Q: What does MACE-MPA-0 (machine-learned potential) give for a (010)-oriented surface of Mg₂CdZnO₄ [Cm, no. 8] (6.7 Å film)?
A: The surface energy σ is 1.0 J m-2.

Q: What does DFT (r2SCAN) give for the (110) surface of zinc-blende NbN [F-43m] (16.8 Å film)?
A: The surface energy σ is 0.3 J m-2.

Q: What does r2SCAN+D3(BJ) give for a (110)-oriented surface of B2 CuZn (8.4 Å film) (remark: doubtful: it includes the strain energy of another functional's geometry)?
A: The surface energy σ is 1.8 J m-2.

Task: estimate the DFT (PBE) result for a (110)-oriented surface of SrCaPBr [P4/mmm, no. 123] (9.2 Å film) (remark: doubtful: it includes the strain energy of another functional's geometry).
Answer: surface energy σ 0.3 J m-2

Q: What does PET-MAD-S 1.6 (machine-learned potential) give for a (112̄0)-oriented surface of YSc₂AlN₄ [R3m, no. 160] (6.3 Å film)?
A: The surface energy σ is 2.2 J m-2.

Q: What does DFT (LDA) give for a (112̄0)-oriented surface of Sn₂SeTe [R3̄m, no. 166] (4.3 Å film) (remark: doubtful: it includes the strain energy of another functional's geometry)?
A: The surface energy σ is 0.3 J m-2.

Task: estimate the DFT (r2SCAN) result for a (010)-oriented surface of BaSeS [Cc, no. 9] (7.4 Å film) (remark: doubtful: it includes the strain energy of another functional's geometry).
Answer: surface energy σ 0.6 J m-2

Q: What does PET-OMat-S (machine-learned potential) give for a (100)-oriented surface of Sc₃RuC₄ [Immm, no. 71] (6.6 Å film)?
A: The surface energy σ is 1.5 J m-2.

Q: What does DFT (PBEsol) give for the (001) surface of RuCoAl [Cmcm] (10.6 Å film)?
A: The surface energy σ is 2.1 J m-2.

Task: estimate the DFT (PBE) result for a (001)-oriented surface of rock-salt YSb (12.4 Å film).
Answer: surface energy σ 0.5 J m-2

Q: What does PET-MAD-S 1.6 (machine-learned potential) give for a (110)-oriented surface of HfTiSi₂ [P2₁/m, no. 11] (12.0 Å film)?
A: The surface energy σ is 2.3 J m-2.

Task: estimate the DFT (PBEsol) result for the (100) surface of HfSiSe [P4/nmm] (3.6 Å film).
Answer: surface energy σ 1.2 J m-2

Q: What does PET-MAD-S 1.6 (machine-learned potential) give for the (010) surface of Mg3Zn3SSe5 [Cm] (18.5 Å film)?
A: The surface energy σ is 0.5 J m-2.

Task: estimate the DFT (PBEsol) result for a (0001)-oriented surface of HfZr₃ [P6₃/mmc, no. 194] (7.6 Å film).
Answer: surface energy σ 1.8 J m-2

Q: What does DFT (PBEsol) give for the (100) surface of Ru5Rh2 [C2/m] (4.4 Å film)?
A: The surface energy σ is 3.0 J m-2.

Task: estimate the PET-MAD-S 1.6+D3(BJ) (machine-learned potential) result for the (100) surface of YSc2Al2N5 [C2/m] (9.2 Å film).
Answer: surface energy σ 3.5 J m-2